Simulation summary

r2SCAN+rVV10 run on h-boron nitride, P-for-N substitution finished: distance from the P atom to its nearest neighbour, B (charge -2) = 1.85 Å, displacement of the P atom from the lattice site (charge -2) = 1.24 Å